DFT results

isolated slab with 5 metal-atom layers built from bulk non-polar Pbcn Hf0.5Zr0.5O2 in the (001) orientation, indexing cell: 5.0 × 5.7 × 5.2 Å, cation order: alternating Hf/Zr planes, adsorbates: none / r2SCAN+rVV10 (remark: this method missed its lab check) / change from the bulk in the spacing between cation layers 1 and 2 (counted from the surface, mean of both faces) -1.1 % / change from the bulk in the spacing between cation layers 2 and 3 (counted from the surface, mean of both faces) 0.6 %